HSE06 gives an aluminum dopant on a zinc site (AlZn) in RhPt2Zn4 (I4/mmm) (25% Al-doped) a density of states within about 0.4 eV of the Fermi level of 0.204 states/eV per atom. HSE06 predicts that a boron dopant on a phosphorus site (BP) in LaCo2SiP (I4mm) (substituted fraction x = 1/5) (remark: doubtful: it relaxed to a cell whose proportions differ from the given one's by over 8%) has a density of states within about 0.4 eV of the Fermi level of 0.313 states/eV per atom, a spin polarisation near the Fermi level of 1.30 %, a net spin moment of the cell of 13.05 μB and a largest spin moment on one atom of 1.677 μB. PBEsol predicts that Hf2CoN2 (Fmmm) has a density of states within about 0.4 eV of the Fermi level of 0.358 states/eV per atom, a largest spin moment on one atom of 0.000 μB and a spin polarisation near the Fermi level of -3.92 %. r2SCAN predicts that Au substituting for Pd in Pd3In7 (Im-3m) (1 in 12) (remark: doubtful) has a density of states within about 0.4 eV of the Fermi level of 0.206 states/eV per atom. PBEsol gives a manganese dopant on a ruthenium site (MnRu) in Mg2RuGa (P6_3/mmc) (substituted fraction x = 1/8) a density of states within about 0.4 eV of the Fermi level of 0.588 states/eV per atom, a spin polarisation near the Fermi level of -7.81 %, a net spin moment of the cell of 2.583 μB and a largest spin moment on one atom of 3.026 μB. HSE06 gives a neutral In vacancy (8-fold site) in Mg2RhIn3 (Pmma) (24-atom cell) a density of states within about 0.4 eV of the Fermi level of 0.346 states/eV per atom. LDA predicts that a calcium dopant on a palladium site (CaPd) (site 2 of 2) in TiAl3-type Pd3In (substituted fraction x = 1/24) has a density of states within about 0.4 eV of the Fermi level of 0.459 states/eV per atom. HSE06 gives Ta substituting for Ti in Ti2In5 (P4/mbm) (1 in 8) a density of states within about 0.4 eV of the Fermi level of 0.449 states/eV per atom. SOGGA predicts that a neutral lanthanum interstitial (La_i) in LaZnSi (I-4m2) (simulation box of 30 atoms) has a density of states within about 0.4 eV of the Fermi level of 0.464 states/eV per atom. HSE06 gives a neutral carbon interstitial (C_i) in Co3Ni5 (P2/m) (simulation box of 32 atoms) (remark: doubtful: the cells may be in different spin or electronic states, so their differences needn't come from the stated change) a density of states within about 0.4 eV of the Fermi level of 0.281 states/eV per atom, a spin polarisation near the Fermi level of -22.59 %, a net spin moment of the cell of 37.97 μB and a largest spin moment on one atom of 2.181 μB. r2SCAN predicts that Y6BiSe5 (C2/m) has a density of states within about 0.4 eV of the Fermi level of 0.448 states/eV per atom. r2SCAN predicts that a neutral gallium-site vacancy (VGa) in Sc4RuCu2Ga (R-3m) (simulation box of 32 atoms) has a density of states within about 0.4 eV of the Fermi level of 0.616 states/eV per atom. PBEsol predicts that a cobalt dopant on an iron site (CoFe) in LaCrFeP2 (I-4m2) (substituted fraction x = 1/5) has a density of states within about 0.4 eV of the Fermi level of 0.785 states/eV per atom, a spin polarisation near the Fermi level of -16.13 %, a net spin moment of the cell of 11.95 μB and a largest spin moment on one atom of 1.414 μB. WC gives Heusler ScAg2In (remark: doubtful) a density of states within about 0.4 eV of the Fermi level of 0.457 states/eV per atom. PBEsol predicts that a sulfur dopant on a nitrogen site (SN) (next to 1 Hf, 3 Nb and 2 Zr) in HfZrNb2N4 (P-1) (substituted fraction x = 1/16) (remark: doubtful: the cell isn't fully relaxed) has a density of states within about 0.4 eV of the Fermi level of 0.294 states/eV per atom. MS-B86bl predicts that MnFeAl4 (P4/mmm) has a density of states within about 0.4 eV of the Fermi level of 0.262 states/eV per atom, a spin polarisation near the Fermi level of -70.42 % and a largest spin moment on one atom of 1.126 μB.